DFT results

ZrRuFeGe (space group F-43m)
functional: HSE06
elastic stiffness coefficient c$_{44}$: 123.5 GPa
Poisson's ratio ν$_{H}$ in the Hill approximation: 0.262
isotropic aggregate V$_{P}$: 6.368 km/s
aggregate shear-wave velocity V$_{S}$: 3.615 km/s
Debye temperature (elastic): 493.4 K